According to r²SCAN, cubic ruthenium monosilicide (Pm-3m, cubic) ([110] compression with full transverse and shear relaxation) (remark: run without spin, though a magnetic state lies lower at the highest stress; past the first instability in r2SCAN) has a shortest Ru-Ru distance (among the unstrained crystal's neighbours, at the highest stress) of 2.83 Å, a longest Ru-Ru distance (among the unstrained crystal's neighbours, at the highest stress) of 3.10 Å, a shortest Si-Si distance (among the unstrained crystal's neighbours, at the highest stress) of 2.83 Å, a longest Si-Si distance (among the unstrained crystal's neighbours, at the highest stress) of 3.10 Å, a shortest Ru-Si distance (among the unstrained crystal's neighbours, at the highest stress) of 2.37 Å and a longest Ru-Si distance (among the unstrained crystal's neighbours, at the highest stress) of 2.68 Å.